r2SCAN meta-GGA predicts that amorphous GeS2 with one added Na atom (in the +1 charge state, mean over the most stable site of each cell) (remark: a learned potential made the glass; the guest binds to a flaw of the glass in some cells) has an atoms-in-molecules (AIM) charge on Na of 0.88 e and a net magnetic moment (spin) of 0.0 μ_B.
a mean-field microkinetic model on optB88-vdW//rev-vdW-DF2 (worse than guessing on published processes) gives thermal Ni ALD on Ni(111) with Ni(iPr-dad)2 as the precursor and H2O as the co-reactant (doses: 10 Pa for 2 s then 100 Pa for 10 s, with 5 s purges, iPr-dad: 1,4-diisopropyl-1,4-diazabutadiene) (remark: this model missed its lab check; the model has no sink for the precursor's carbon, so any that stays limits growth; no growth of Ni, with solid C favoured; that may be false, as this functional puts deposition too far uphill) a net growth per cycle (GPC) of Ni at 100 °C of 0.00 atoms/nm² and a net growth per cycle (GPC) of Ni at 200 °C of 0.020 atoms/nm².
RPBE gives a cluster of 4 magnesium atoms on bare NiSi(010), Pnma setting with b the shortest axis (best structure from the search, no reaction with the substrate) (remark: the same calculation in r2SCAN+rVV10 missed its lab check; a larger cell may hold a lower, longer shape; the thin slab distorts; the surface is metastable, as it has a lower form) a −E_form per atom of the adsorbed cluster, relative to isolated adatoms (positive = stable) of -0.17 eV, a single-atom removal energy, referenced to an isolated adatom on the surface of -0.60 eV, a ΔE per atom relative to bulk metal of -0.49 eV, an energy released per atom on forming the adsorbed cluster from free gas-phase atoms (positive if exothermic) of 1.83 eV and an energy required to break up into separate 2- and 2-atom clusters on the surface of -0.61 eV.
RPBE-D3//r2SCAN+rVV10 predicts that acetic acid adsorbed on α-quartz SiO2(10-10) with 7.6 vicinal silanols per nm² (0.76 intact molecules per nm²) (remark: the same calculation in r2SCAN+rVV10 missed its lab check) has an adsorption energy, defined as E(adsorbate/surface) − E(surface) − E(free adsorbate) of -0.58 eV.